Task: estimate the rev-vdW-DF2 result for Ir_Ge in As₂GeTe₄ (R3̄m, #166) (1 in 4) (remark: doubtful: it includes the strain energy of another functional's geometry).
Answer: substitution energy 0.68 eV

Task: estimate the PBEsol result for Rb2TeO2F4 (I4/m) (remark: doubtful).
Answer: hole mass (harmonic mean over directions) 6.483 m_e

Task: estimate the r²SCAN result for Rb substituting for Ba in Ba4Zn4N (I4/mmm) (1 in 16).
Answer: density of states within about 0.4 eV of the Fermi level 0.686 states/eV per atom

Task: estimate the HSE06 result for a neutral As-on-Mg antisite in Mg2Pd3As2 (C2/m) (28-atom cell, from the pure elements) (remark: doubtful: it includes the strain energy of another functional's geometry).
Answer: defect formation energy 1.50 eV